(10-10) TiNb2Mo4Al surface [R-3m], 5.2 Å slab
functional: PBEsol
surface energy: 2.8 J/m²

(100) MgMo2Si2 surface [P4/mbm], 13.2 Å slab
functional: r2SCAN+SOC
surface energy: 2.6 J/m²

(010) Al6PAs5 surface [Cm], 6.0 Å slab
functional: PET-OMAD-S (machine-learned potential)
surface energy: 0.8 J/m²

(100) Ti2Ni2Sn surface [P42/mnm], 13.5 Å slab
functional: PBEsol
surface energy: 2.1 J/m²

SrMg5P4 [P-3m1], (11-20) surface, 6.3 Å film
functional: HISS
remark: doubtful: it includes the strain energy of another functional's geometry
surface energy: 1.0 J/m²

Mg2GeO4 (magnesium orthogermanate) [Fddd], (001)-oriented surface, 13.5 Å slab
functional: HSE06
surface energy: 1.1 J/m²

(100) In3Al2P2As3 surface [Imm2], 4.1 Å slab
functional: PET-OMat-S+D3(BJ) (machine-learned potential)
surface energy: 0.7 J/m²

(110) Pd8ZnIn2 surface [C2/m], 11.7 Å slab
functional: PET-OMat-S (machine-learned potential)
surface energy: 1.3 J/m²

(001) CaPtSi surface [P213], 6.3 Å slab
functional: rMS-RPBEl
remark: doubtful: it includes the strain energy of another functional's geometry
surface energy: 1.2 J/m²

(001) ZrGa2Al3 surface [C2/c], 11.7 Å slab
functional: r2SCAN+SOC
surface energy: 0.8 J/m²

(010) Bi3SbTe2 surface [C2/c], 20.9 Å slab
functional: SevenNet-0 (machine-learned potential)
surface energy: 0.1 J/m²

(110) RuIr3 surface [P4/mmm], 7.6 Å slab
functional: LDA
remark: doubtful: it includes the strain energy of another functional's geometry
surface energy: 4.0 J/m²

(110) HfTi2V2N5 surface [I4/mmm], 8.5 Å slab
functional: optPBE-vdW
remark: doubtful: it includes the strain energy of another functional's geometry
surface energy: 1.3 J/m²

(11-20) In5NAs3Sb surface [R3m], 4.2 Å slab
functional: PET-OMAD-S (machine-learned potential)
surface energy: 0.3 J/m²

(001) Sr8N4O surface [F-43m], 5.4 Å slab
functional: HSE06
remark: doubtful: it includes the strain energy of another functional's geometry
surface energy: 0.4 J/m²

(101) Ta5Mo4 surface [I4/mmm], 12.1 Å slab
functional: EAM (force field)
surface energy: 2.5 J/m²

(110) rock salt neptunium monotelluride surface, 8.6 Å slab
functional: r2SCAN
surface energy: 0.4 J/m²

(100) NbRh5 surface [Cmmm], 5.7 Å slab
functional: r2SCAN
surface energy: 2.8 J/m²

(100) BaAg3Sb2 surface [C2/m], 7.9 Å slab
functional: r2SCAN+SOC
remark: doubtful: it includes the strain energy of another functional's geometry
surface energy: 0.7 J/m²

(110) MgScCu2 surface [Fm-3m], 6.7 Å slab
functional: TM
remark: doubtful: it includes the strain energy of another functional's geometry
surface energy: 1.5 J/m²

(010) ScBiS2 surface [C2/c], 5.5 Å slab
functional: PBEsol
surface energy: 0.6 J/m²

(101) BaMgPF surface [P4/nmm], 7.8 Å slab
functional: r2SCAN
surface energy: 0.8 J/m²

(11-20) K2Na2HgAs2 surface [R-3m], 13.3 Å slab
functional: BLYP
remark: doubtful: it includes the strain energy of another functional's geometry
surface energy: 0.3 J/m²

(11-20) Y2Cu2GeSn surface [P3m1], 6.5 Å slab
functional: BEEF-vdW
remark: doubtful: it includes the strain energy of another functional's geometry
surface energy: 1.3 J/m²

(11-20) BaGaAl surface [P-6m2], 13.3 Å slab
functional: r2SCAN+D3(BJ)-ATM
surface energy: 1.0 J/m²

(100) WFe2Ni surface [I-4m2], 3.6 Å slab
functional: SevenNet-l3i5 (machine-learned potential)
surface energy: 2.4 J/m²

(010) PtAuGa2 surface [Pmc21], 12.7 Å slab
functional: r2SCAN
surface energy: 1.3 J/m²

(110) NbRu5Al4 surface [P4/mmm], 6.4 Å slab
functional: r2SCAN
surface energy: 2.5 J/m²

(010) Mg2Cd2S3Se surface [Cm], 10.3 Å slab
functional: r2SCAN+D3(BJ)-ATM
surface energy: 0.6 J/m²

(100) MoGeSi surface [P4/nmm], 3.4 Å slab
functional: HISS
remark: doubtful: it includes the strain energy of another functional's geometry
surface energy: 2.2 J/m²

SnGe8C [R3m], (11-20) surface, 7.9 Å film
functional: SOGGA
remark: doubtful: it includes the strain energy of another functional's geometry
surface energy: 0.7 J/m²

CaTiF6 (calcium fluorotitanate) [Fm-3m], (110)-oriented surface, 11.6 Å slab
functional: HSE06
surface energy: 0.5 J/m²